First-principles data

Formula & System & Functional & Remark & Transition level above valence band of amorphous InGaZn4O7 (-1/-2) [eV] \\
\hline
substitutional C on an O site near the amorphous HfO$_2$/amorphous InGaZn$_4$O$_7$ interface & 0.2 Å into the amorphous HfO2 from interface 1 & HSE & one site in one model; a metastable level; this method missed its lab check & 2.36 \\